First-principles data

## bare W(110), surface W atom (bonded to 10 W, and to S of the adsorbate; level with the adsorbate-free surface's top heavy atom; one of 2 alike) beside reacted MeSH (split into CH3S (on W) and H (on W)), coverage 0.88 per nm²
PBEsol ΔSCF on r2SCAN+rVV10 geometries results
remark: its lab check passed, but had no case like this; other products may be lower
W 4f7/2 XPS peak position on a Fermi-referenced binding-energy scale calibrated with one measured line: 31.19 eV
W 4f7/2 CLS relative to the substrate component: -0.20 eV